| Compound | Case | Method | Remark | Result |
|---|---|---|---|---|
| the reaction (CH3)2NNH2* → N(CH3)2* + NH2* on Mo(110) precovered with 3.6 PF3 per nm² | 1.12 nm² cell | harmonic transition-state theory on r2SCAN+rVV10//rev-vdW-DF2 | the same calculation in rev-vdW-DF2 missed its lab check on clean surfaces' barriers; any barrier to entering the layer is left out; may be too fast, as any rise to the separated fragments isn't counted | log10 of the reactive uptake coefficient at 300 °C, excluding site blocking by the layer 0.0 |
| reaction AlI3* → AlI2* + I* on Al-terminated γ-TiAl(110) precovered with 8.8 Cl per nm² | surface cell area 1.37 nm² | harmonic transition-state theory on RPBE//rev-vdW-DF2 | the layer has a lower arrangement that the search missed; the surface itself rearranges; the layer rearranges into a higher form than its reference, and a lower one may exist; the search may have missed a lower arrangement of the layer; may include a further rebuilding of the surface; the layer is metastable; any barrier to entering the layer is left out; may be too fast, as any rise to the separated fragments isn't counted | log10 of the reactive uptake coefficient at 300 °C, excluding site blocking by the layer -8.6 |
| RhF6* dissociation to RhF5* + F* on O/Rh(111) with 9.9 O atoms/nm² | surface cell area 1.01 nm² | harmonic transition-state theory on rev-vdW-DF2 | this method missed its lab check on clean surfaces' barriers; the barrier may be too high, as the path starts above the reactants' lowest state; the layer rearranges into a higher form than its reference, and a lower one may exist; the search may have missed a lower arrangement of the layer; any barrier to entering the layer is left out; no saddle was found on the path; may be too fast, as any rise to the separated fragments isn't counted | log10 of the reactive uptake coefficient at 300 °C, excluding site blocking by the layer 0.0 |
| the reaction MoI4* → MoI3* + I* on Si-terminated tetragonal MoSi2(112) precovered with 16.9 Si per nm² | 1.24 nm² cell | harmonic transition-state theory on rev-vdW-DF2 | this method missed its lab check on clean surfaces' barriers; the layer has a lower arrangement that the search missed; the surface itself rearranges; counts from the reactant's rearranged layer; may be too fast, as any rise to the separated fragments isn't counted | log10 of the reaction probability per incident gas molecule at 300 °C 0.0 |
| SiCl4* scission to SiCl3* + Cl* over Ni-terminated δ-phase Ni2Si (100) (lattice axes b < a < c) carrying 5.7 preadsorbed CO per nm² | surface cell area 1.05 nm² | harmonic transition-state theory on r2SCAN+rVV10//rev-vdW-DF2 | the same calculation in rev-vdW-DF2 missed its lab check on clean surfaces' barriers; the layer rearranges into a higher form than its reference, and a lower one may exist; any barrier to entering the layer is left out; may be too fast, as any rise to the separated fragments isn't counted | log10 of the reactive uptake coefficient at 300 °C, excluding site blocking by the layer -4.9 |
| the reaction Ru(cymene)(chd)* → Ru(cyclo[CH2CHCHCHCHCH])(cymene)* + H* on Ru(10-15) precovered with 0.6 cymene per nm² | 1.69 nm² cell, chd: 1,3-cyclohexadiene, cymene: p-cymene | harmonic transition-state theory on r2SCAN+rVV10//rev-vdW-DF2 | the same calculation in rev-vdW-DF2 missed its lab check on clean surfaces' barriers; the barrier may be far too high, as the path may not begin at the reactant's lowest pose; the layer rearranges into a higher form than its reference, and a lower one may exist; the search may have missed a lower arrangement of the layer; may be too fast, as any rise to the separated fragments isn't counted | log10 of the reactive uptake coefficient at 300 °C, excluding site blocking by the layer 0.0 |
| reaction Ni(Me-amd)2* → Ni(Me-amd)* + Me-amd* on Al/Ni-terminated NiAl(110) precovered with 7.3 CH3 per nm² | 1.64 nm² cell, Me-amd: N,N'-dimethylacetamidinate | harmonic transition-state theory on r2SCAN+rVV10//rev-vdW-DF2 | the same calculation in rev-vdW-DF2 missed its lab check on clean surfaces' barriers; any barrier to entering the layer is left out; may be too fast, as any rise to the separated fragments isn't counted | log10 of the reactive uptake coefficient at 300 °C, excluding site blocking by the layer -0.3 |
| elementary step WOCl4* → WCl4* + O* on the Si termination of tetragonal WSi2(112) at 6.4 nm⁻² Cl precoverage | surface cell area 1.24 nm² | harmonic transition-state theory on RPBE//rev-vdW-DF2 | the layer has a lower arrangement that the search missed; the saddle has no imaginary mode on a rigid slab; the surface itself rearranges; the layer rearranges into a higher form than its reference, and a lower one may exist; may include a further rebuilding of the surface; DFT didn't follow the whole path; the saddle is mainly another motion than the bond's breaking; may be too fast, as any rise to the separated fragments isn't counted | log10 of the reactive uptake coefficient at 300 °C, excluding site blocking by the layer -36.2 |
| C54-TiSi2(111) surface step SiH2I2(a) → SiHI2(a) + H(a) (Si-terminated, 10.3 CH3/nm² preadsorbed) | surface cell area 1.36 nm² | harmonic transition-state theory on optB88-vdW//rev-vdW-DF2 | the same calculation in rev-vdW-DF2 missed its lab check on clean surfaces' barriers; the layer has a lower arrangement that the search missed; the surface itself rearranges; counts from the reactant's rearranged layer; may include a further rebuilding of the surface; the barrier may be too low, as DFT didn't follow the whole path | log10 of the reactive uptake coefficient at 300 °C, excluding site blocking by the layer -12.3 |
| reaction Ir(C2H4)2(Cp)* → Ir(C2H4)(Cp)* + C2H4* on Ir(211) | - | harmonic transition-state theory on r2SCAN+rVV10//rev-vdW-DF2 | the same calculation in rev-vdW-DF2 missed its lab check on barriers; it probably has a faster way to split; only an estimate, as no saddle converged; further bonds break past the saddle | log10 of the reaction probability per incident gas molecule at 300 °C 0.0 |
| the reaction CoCp(CO)2* → CoCp(CO)* + CO* on Co/Si-terminated CoSi(100) precovered with 6.4 Cl per nm² | 1.56 nm² cell | harmonic transition-state theory on r2SCAN+rVV10//rev-vdW-DF2 | the same calculation in rev-vdW-DF2 missed its lab check on clean surfaces' barriers; the barrier may be too high, as the path starts above the reactants' lowest state; any barrier to entering the layer is left out; the slab's lower magnetic state isn't used; may be too fast, as any rise to the separated fragments isn't counted | log10 of the reactive uptake coefficient at 300 °C, excluding site blocking by the layer -1.2 |
| AlI3* decomposition to AlI2* + I* over Al/Rh-terminated RhAl(110) with 15.8 atoms/nm² of predeposited rhodium | surface cell area 1.01 nm² | harmonic transition-state theory on optB88-vdW//rev-vdW-DF2 | the same calculation in rev-vdW-DF2 missed its lab check on clean surfaces' barriers; the surface itself rearranges; may be too fast, as any rise to the separated fragments isn't counted | log10 of the reaction probability per incident gas molecule at 300 °C 0.0 |
| elementary step RuH2(PF3)4* ⟶ RuH2(PF3)3* + PF3* on RuAl(100) (Al termination) precovered with 4.3 C2H5/nm² | surface cell area 1.61 nm² | harmonic transition-state theory on RPBE//rev-vdW-DF2 | the barrier may be too high, as the path starts above the reactants' lowest state; may be too fast, as any rise to the separated fragments isn't counted | log10 of the reactive uptake coefficient at 300 °C, excluding site blocking by the layer -39.8 |
| decomposition of adsorbed TaI5 to adsorbed TaI4 and adsorbed I on aluminum-terminated Al3Ta(110) with 17.2 preadsorbed aluminum atoms per square nanometer | surface cell area 1.4 nm² | harmonic transition-state theory on optB88-vdW//rev-vdW-DF2 | the same calculation in rev-vdW-DF2 missed its lab check on clean surfaces' barriers; may be too fast, as any rise to the separated fragments isn't counted | log10 of the reaction probability per incident gas molecule at 300 °C 0.0 |
| reaction Si2Cl6* → SiCl2SiCl3* + Cl* on Si-terminated NbSi2(10-12) precovered with 6.5 CH3 per nm² | surface cell area 1.53 nm² | harmonic transition-state theory on rev-vdW-DF2 | this method missed its lab check on clean surfaces' barriers; the surface itself rearranges; the layer rearranges into a higher form than its reference, and a lower one may exist; may include a further rebuilding of the surface; any barrier to entering the layer is left out; no saddle, and the path may rise further; may be too fast, as any rise to the separated fragments isn't counted | log10 of the reactive uptake coefficient at 300 °C, excluding site blocking by the layer -16.3 |
| reaction PtCl2(CO)2* → PtCl2(CO)* + CO* on Si-terminated PtSi(011) (axes b < a < c) precovered with 2.5 H per nm² | surface cell area 1.58 nm² | harmonic transition-state theory on RPBE//rev-vdW-DF2 | a lower path, on which other bonds change too, may exist; any barrier to entering the layer is left out; may be too fast, as any rise to the separated fragments isn't counted | log10 of the reactive uptake coefficient at 300 °C, excluding site blocking by the layer -4.5 |
| the reaction SiH3N(CH3)2* → N(CH3)2* + SiH3* on Ru/Si-terminated CsCl-type RuSi(110) precovered with 7.2 Cl per nm² | 0.97 nm² cell | harmonic transition-state theory on r2SCAN+rVV10//rev-vdW-DF2 | the same calculation in rev-vdW-DF2 missed its lab check on clean surfaces' barriers; the barrier may be too high, as the path starts above the reactants' lowest state; the layer rearranges into a higher form than its reference, and a lower one may exist; only an estimate, as no saddle converged; may be too fast, as any rise to the separated fragments isn't counted | log10 of the reactive uptake coefficient at 300 °C, excluding site blocking by the layer -21.8 |
| dissociation of adsorbed Ta(CH3)3Cl2 into adsorbed Ta(CH3)3Cl and Cl on the I-covered, Si-terminated TaSi2(10-12) surface (6.5 I nm⁻²) | surface cell area 1.53 nm² | harmonic transition-state theory on r2SCAN+rVV10//rev-vdW-DF2 | the same calculation in rev-vdW-DF2 missed its lab check on clean surfaces' barriers; the saddle has no imaginary mode on a rigid slab; the surface itself rearranges; the layer rearranges into a higher form than its reference, and a lower one may exist; the search may have missed a lower arrangement of the layer; the saddle is mainly another motion than the bond's breaking; may be too fast, as any rise to the separated fragments isn't counted | log10 of the reactive uptake coefficient at 300 °C, excluding site blocking by the layer -17.7 |
| SiH3CH3* → SiH2CH3* + H* step on Si-terminated CoSi2(111) at an acetylacetonate (acac) precoverage of 3.4 nm⁻² | 1.49 nm² cell, acac: acetylacetonate | harmonic transition-state theory on rev-vdW-DF2 | this method missed its lab check on clean surfaces' barriers; the layer has a lower arrangement that the search missed | log10 of the reactive uptake coefficient at 300 °C, excluding site blocking by the layer -11.9 |
| reaction Ni(tmeda)Cl2* → Ni(CH3N(CH2)CH2CH2N(CH3)CH3)Cl2* + H* on Ni/Si-terminated NiSi(111) precovered with 7.8 Ni per nm² | 1.54 nm² cell, tmeda: tetramethylethylenediamine | harmonic transition-state theory on optB88-vdW//rev-vdW-DF2 | the same calculation in rev-vdW-DF2 missed its lab check on clean surfaces' barriers; may be too fast, as any rise to the separated fragments isn't counted | log10 of the reaction probability per incident gas molecule at 300 °C 0.0 |
| IrCl3(ads) → IrCl2(ads) + Cl(ads) on Si-terminated IrSi(011), axes b < a < c, at an H precoverage of 12.7 nm⁻² | surface cell area 1.57 nm² | harmonic transition-state theory on rev-vdW-DF2 | this method missed its lab check on clean surfaces' barriers; the barrier may be too high, as the path starts above the reactants' lowest state; no saddle, and the path may rise further; may be too fast, as any rise to the separated fragments isn't counted | log10 of the reactive uptake coefficient at 300 °C, excluding site blocking by the layer 0.0 |
| surface reaction SiCl3OH(a) → SiCl3(a) + OH(a) on Si-terminated Mo3Si(110) with O preadsorbed at 11.8 atoms nm⁻² | surface cell area 1.35 nm² | harmonic transition-state theory on r2SCAN+rVV10//rev-vdW-DF2 | the same calculation in rev-vdW-DF2 missed its lab check on clean surfaces' barriers; the layer has a lower arrangement that the search missed; the surface itself rearranges; only an estimate, as no saddle converged | log10 of the reactive uptake coefficient at 300 °C, excluding site blocking by the layer -13.6 |